Compound & Space group & System & Theory & Remark & Result \\
\hline
monoclinic HfO2 & P21/c & Sr on Hf's site, net spin 2 μB at charge +2 and 1 μB at charge +1, in a metastable form at charge +1 & HISS & such values missed their lab check & vertical emission energy if radiative (electron capture at charge +2) 4.14 eV \\
4H-SiC & - & Ga–vacancy defect pair (Ga$_\text{Si}$–V$_\text{C}$), on the hexagonal site of Si and the quasi-cubic site of C, net spin 0 μB at charge +1 and 1 μB at charge 0 & DD-r2SCAN & such values missed their lab check & vertical emission energy if radiative (electron capture at charge +1) 0.85 eV; vertical photoionization energy (electron release from charge 0) 1.84 eV; vertical emission energy if radiative (hole capture at charge 0) 1.66 eV; vertical photoionization energy (hole release from charge +1) 2.65 eV \\
β-Si$_3$N$_4$ & P6$_3$/m, hexagonal & substitutional Hg on the Si site, net spin 2 μB at charge 0 and 1 μB at charge -1 & HISS & such values missed their lab check & vertical emission energy if radiative (electron capture at charge 0) 4.53 eV; vertical photoionization energy (electron release from charge -1) 6.04 eV; vertical emission energy if radiative (hole capture at charge -1) 0.59 eV; vertical photoionization energy (hole release from charge 0) 2.10 eV \\